Computed values

AgAl$_6$Cu$_5$ [P2/m] was studied in DFT (r2SCAN), where its N(E$_F$) equals 0.23 per eV per atom.
Cs$_2$Pb$_2$S$_2$Te [C2/m] was studied in r²SCAN+rVV10, where its effective electron mass at 25° to the [101] direction equals 0.37 m_e, its electron effective mass along b equals 0.44 m_e and its effective electron mass at 5° to the [10$\bar{1}$] direction equals 1.2 m_e.
CuGa$_4$Pd$_3$Sr$_2$ [P$\bar{4}$m2] was studied in DFT (r2SCAN), where its occupation n_4p per Ga atom equals 2.3 and its DOS-weighted average of E − E$_F$ over occupied Ga 4p states equals -2.60 eV.
Within DFT (r2SCAN), AcRuO4Br [C2/m] is found to have a splitting between the top valence band and the next same-spin band of 0.07 eV.
CuGa$_2$Pd [P4/mmm] was studied in DFT (r2SCAN), where its average volume of palladium atoms by Bader partitioning equals 16.8 Å3, its average volume of copper atoms by Bader partitioning equals 12.8 Å3 and its average volume of gallium atoms by Bader partitioning equals 13.1 Å3.
Within DFT (r2SCAN), MnPd$_2$Pt$_8$ [C2/m] is found to have a modulus of the Mn atomic spin moment with SO coupling of 4.02 Bohr magnetons.
Within DFT (r2SCAN), Ta2WCr [P4/mmm] is found to have a product of resistivity and electron mean free path along the least favourable axis of 14.4 ×10⁻¹⁶ Ω m².
Within r²SCAN+U, Bi$_2$CoO$_6$Ti [R3] is found to have an average volume per atom of 12.7 A^3/atom.
Within DFT (r2SCAN), Ag$_3$AuZn$_4$ [I4/mmm] is found to have a B$_0$ of 112 GPa.
Within r²SCAN+rVV10 shifted to the HSE06 gap, K$_2$Na$_2$P$_2$S$_6$ [C2/m] is found to have a refractive index n for 589 nm light polarised normal to (001) of 1.95, an a-axis refractive index at 589 nm of 2.07 and a refractive index n$_b$ at 589 nm of 2.09.
SrLaMgRuO6 [Pc] was studied in DFT (r2SCAN), where its B$_0$ equals 149 GPa.
LaRu$_3$Si$_2$ [P6/mmm] was studied in DFT (r2SCAN), where its 11 component of the elastic stiffness tensor in Voigt notation equals 313 GPa, its 12 component of the elastic stiffness tensor in Voigt notation equals 95.1 GPa, its 13 component of the elastic stiffness tensor in Voigt notation equals 128 GPa, its 33 component of the elastic stiffness tensor in Voigt notation equals 325 GPa and its 44 component of the elastic stiffness tensor in Voigt notation equals 119 GPa.